Simulation summary

formula & symmetry & system & theory & result \\
\hline
Mn2 Si2 Zr1 & I4/mmm, #139 & - & r2SCAN & bulk modulus 156 GPa \\
Fe1 Ir1 O6 Tl1 & P312, #149 & 193Ir Mössbauer spectrum & r2SCAN & isomer shift against Ir metal (Ir) 0.66 mm/s \\